First-principles data

formula & space group & functional & absorption of a small sphere in water (400 to 700 nm) [μm²/μm³] & absorption of a small sphere in water (700 to 1350 nm) [μm²/μm³] \\
\hline
Sc6As2PS3 & C2/m & r²SCAN & 13 & 20 \\
Mg4Rh7Sb6 & Im-3m & r²SCAN & 15 & 4.2 \\
Cr2Ni9Ga & P4/mmm & r²SCAN & 11 & 2.9 \\
Sn4IrRh2 & C2/m, No. 12 & r²SCAN & 14 & 5.6 \\
CuHf3C & Cmcm, No. 63 & r²SCAN & 22 & 5.1 \\
In2Pt9Sc & P4/mmm, No. 123 & r²SCAN & 11 & 4.1 \\
Mg3NiIn3Ge2 & P-62m & r²SCAN & 10 & 2.6 \\
Ho2Al & Pnma & r²SCAN & 17 & 5.3 \\
V3Nb3B4 & Amm2, No. 38 & r²SCAN & 12 & 4.4 \\
Sc4SeS3 & Cmmm, No. 65 & r²SCAN & 45 & 6.5 \\
Hf3Ir2AuAl3 & P-62m & r²SCAN & 12 & 3.7 \\
ScCoNiIn & F-43m & r²SCAN & 18 & 5.7 \\
Sc4Pt3Au & R-3m & r²SCAN & 32 & 5.5 \\
W3Ta2Ti & P4/mmm, No. 123 & r²SCAN & 15 & 4.8 \\
SnPd6La2 & P-3m1, No. 164 & r²SCAN & 16 & 5.7 \\
TaSeBr & C2/m, No. 12 & r²SCAN+rVV10 & 6.0 & 7.0 \\
Ru3TiP2 & Pmc21, No. 26 & r²SCAN & 9.5 & 2.2 \\
ZrNiIr2 & P4/mmm & r²SCAN & 8.5 & 4.3 \\
zincblende CrN & - & r²SCAN & 19 & 4.9 \\
CuRhLa2As2O2 & P-4m2, No. 115 & r²SCAN & 13 & 14 \\
BiSn2Ba2 & Cmmm, No. 65 & r²SCAN+rVV10 & 12 & 6.7 \\
Ga4InPt & P21/m, No. 11 & r²SCAN & 9.0 & 2.3 \\
TmPd2In & Fm-3m & r²SCAN & 35 & 3.3 \\
Rh2Mg2Ca & P4/mbm, No. 127 & r²SCAN & 19 & 7.1 \\
SnPd7As2Te2 & I4/mmm, No. 139 & r²SCAN & 18 & 3.3 \\
InCo2La6 & C2/m, No. 12 & r²SCAN & 15 & 4.4 \\
RhHo2Si3 & P63/mmc, No. 194 & r²SCAN & 14 & 5.4 \\
IrPrGe2 & Immm, No. 71 & r²SCAN & 12 & 6.8 \\
PdCu2Ge & I-4m2, No. 119 & r²SCAN & 21 & 5.0 \\
Ba2LaPt4Sn3 & P-4m2 & r²SCAN & 21 & 7.2 \\
Al5Ni3Y2 & Cmc21, No. 36 & r²SCAN & 16 & 6.0 \\
GaHf4Ge & I422, No. 97 & r²SCAN & 14 & 6.7 \\